Formula  Symmetry  Case  Functional  Remark  Result
orthorhombic Mo1 Ta1 W6  #65  Cr_{Mo}, 1-in-4 replacement  r2SCAN+rVV10  -  energy of substitution 0.8 eV
Ti5Si  R32  (10-10) surface, 5.7 Å film  r2SCAN  -  work function φ 3.3 eV
orthorhombic Mo1 Ni3 Ru4  #25  -  PBEsol  -  ΔE_f 0.1 eV/atom
monoclinic ordered Mg0.25Zn0.75S  #8  Ga_{Zn} (site 1 of 3), 1-in-12 replacement  HSE06  doubtful: it includes the strain energy of another functional's geometry  energy of substitution 1.9 eV
monoclinic Al3 In1 Sc2 Te8  #12  -  BEEF-vdW  -  average DOS within approximately ±0.4 eV of the Fermi level 0.392 states/eV per atom
tetragonal Ge1 Ni3 Se4  #121  Se_{i}^{×}, 32-atom cell, chemical potentials of the pure elements  mBEEF  doubtful: it includes the strain energy of another functional's geometry  defect formation energy 0.7 eV
hexagonal Ca1 Ge1 Zn1(11-20) surface  #194  6.4-Å-thick slab  HSE06  doubtful  average DOS within approximately ±0.2 eV of the Fermi level 0.265 states/eV per atom
trigonal SrTa2O6 (strontium metatantalate)  #162  (10-11) slab, 10.4-Å-thick slab  TM  -  ionization energy 7.1 eV
SrAuO2  C2/m  -  GW (G₀W₀@r2SCAN)  -  calculated largest gap near E_F 2.964 eV; calculated energy gap between occupied and unoccupied states 2.964 eV
GaP (gallium(III) phosphide)  -  B_{Ga}, 1-in-27 replacement  SevenNet-l3i5 (machine-learned potential)  -  energy of substitution 1.2 eV
monoclinic Sr2Nb2O7 (strontium pyroniobate)  #12  V_{Sr}^{×}, 33-atom cell, chemical potentials of the pure elements  HSE06  -  defect formation energy 10.7 eV
Na2CaGeCl6  R3  I substituting for Cl (site 1 of 2), 1 in 24  HSE06  -  cell parameter a 7.025 Å; c-axis length 18.76 Å; average distance from the dopant site to its 4 nearest neighbors 3.031 Å; volume change per atom 1.782 %